When a free-standing (111) slab of polar orthorhombic (Pca21) Hf0.5Zr0.5O2 with 5 cation layers (Ps along c, interleaved Hf and Zr atomic layers, double-sided H2O adsorption, 1 per side per 45 Å² cell) is calculated with one-shot HSE06 on r²SCAN+rVV10 orbitals and geometries (remark: not checked against measurements; sensitive to the arrangement of H; the k-mesh can miss a band edge), the ionisation energy EI on the P+ side is 6.29 eV, the ionization potential (IP) of the negative polar face is 8.02 eV, the χ (P⁺ surface) is 1.79 eV, the electron affinity of the negative polar surface is 3.53 eV and the calculated VBM–CBM gap (counting any surface states) is 4.5 eV.

When Si on Al's site in CuAl2 (I4/mcm) is calculated with PBEsol + defect scattering theory (remark: not checked against measurements), the direction-averaged residual resistivity per atomic percent in the dilute limit is 1.56 μΩ cm per at.%.

When the reaction Ta((CH3)3CNH)(NH2)* + H* → Ta(NH2)* + (CH3)3CNH2* on N-terminated ε-TaN(10-11) is calculated with rev-vdW-DF2, the breaking Ta-N bond distance at the TS is 2.56 angstrom, the transition-state N–H distance for the bond being formed is 1.25 angstrom, the imaginary frequency of the transition state (magnitude, rigid slab) is 1042 1/cm, the Bader charge on the adsorbate in the transition state (net) is -0.15 e and the zero-point energy contribution to the forward activation barrier is -0.04 eV.

When an O atom (bonded to 3 In and 1 Zn; 2.59 Å from the defect) at an O vacancy holding one H (charge -1; as H on metal; the missing O was bonded to 2 In and 2 Zn; nearest metals Zn at 1.6 Å, Zn at 2.2 Å, In at 2.3 Å, In at 2.6 Å and Zn at 3.1 Å) in non-crystalline InGaZnO4 is calculated with LAK on r²SCAN geometries (remark: such values missed their lab check; a learned potential made the glass; it may ionize in a larger cell; metals trap two of the electrons, and in HSE06 such forms are almost never as stable as charge +1; includes a lasting rearrangement of the glass; the sign means little, as η is near 1), the ¹⁷O quadrupole coupling C_Q (eQV_zz/h) is -2.76 MHz.

We ran PBEsol on the band of the antisymmetric deformation of CH3 bonded to C (2 modes per cell) at the reacting site after the step Si-H* + Si(nPr)(OMe)3 → Si-Si(nPr)(OMe)2* + MeOH on Si(100)-(2×1), with one H on each dimer atom (1.2 nm² cell) (remark: not checked against measurements; the product may have lower forms) and found that its IR intensity per cell with the field normal to the surface is 2.8 km/mol.

We ran r²SCAN+rVV10 on a free-standing (010) film of 9 cation layers cut from θ (C2/m) Al2O3 (indexed on a 11.8 × 2.9 × 5.6 Å cell, bare) (remark: not checked against measurements; the k-mesh can miss a band edge) and found that its ionisation potential averaged over the two faces is 6.66 eV, its electron affinity χ (two-surface average) is 3.13 eV and its calculated VBM–CBM gap (counting any surface states) is 3.5 eV.

When interstitial F in a stack of orthorhombic Hf0.5Zr0.5O2 between TiN(111) electrodes with 5.6 more O per nm² (7.9 Å from the electrode's outer plane at interface 1, in the orthorhombic Hf0.5Zr0.5O2, 6.3×10¹³ per cm²) is calculated with r2SCAN (remark: one site in one model; only one void was searched; not checked against measurements), the formation energy with the electron reservoir at the electrode Fermi level and F2 molecules as the atomic reservoir is -4.29 eV.

We ran RPBE on rescaled rev-vdW-DF2 geometries on substitutional Ag at a site 3.9 Å below the Pd(100) surface (remark: the same calculation in rev-vdW-DF2 missed its lab check on pure metals) and found that its E_sub (Ag replacing Pd, solid Ag and Pd as references) is -0.02 eV.